First-principles data

Q: What does r2SCAN+rVV10 give for a polar o-phase (Pca21) HfO$_{2}$ (101) film with 8 layers of metal ions and vacuum on both sides (polar axis along c, 3 O replaced by NH on each surface per 36 Å² cell) (remark: not checked against measurements; includes the effect of the field from its faces' net charge; it may have no barrier to the lower form; only metastable)?
A: The excess energy over the most stable geometry identified for the same slab is 51 meV per cation.

Q: What does r2SCAN+rVV10 give for a free-standing (101) film of 7 cation layers cut from polar orthorhombic (Pca21) ZrO2 (polar axis c, bare) (remark: not checked against measurements; includes the effect of the field from its faces' net charge; it may have no barrier to the lower form; only metastable)?
A: The excess energy over the most stable geometry identified for the same slab is 28 meV per cation.

Q: What does r2SCAN+rVV10 give for a free-standing Hf$_{0.5}$Zr$_{0.5}$O$_{2}$ slab (parent phase: antipolar orthorhombic Pbca, orientation: (010), cation layers: 6) (indexing basis (a, b, c) = (10.0, 5.2, 5.1) Å, interleaved Hf and Zr planes, ε$_{∥}$ = +3% (biaxial), both faces bare) (remark: not checked against measurements; it may have no barrier to the lower form; only metastable)?
A: The excess energy over the most stable geometry identified for the same slab is 53 meV per cation and the absolute vacuum-level difference between the two surfaces is 0.04 eV.